Simulation summary

At the DFT (r2SCAN) level, TaNb4N5 in Amm2 (+2.25% biaxial strain in the (001) plane) shows a d_max from N to its first coordination shell of 2.277 Å and an out-of-plane strain normal to (001) of -1.175 %.